Q: What does DFT-HSE06 give for the C_O defect in tin monoxide (space group Pmn21, #31) (remark: further charges may be stable)?
A: The charge-state transition level (−1/+1) referenced to the VBM is 0.78 eV, the charge-state transition level (−1/+1) under the CBM is 1.30 eV, the charge-state transition level (−2/−1) referenced to the VBM is 1.38 eV and the charge-state transition level (−2/−1) under the CBM is 0.70 eV.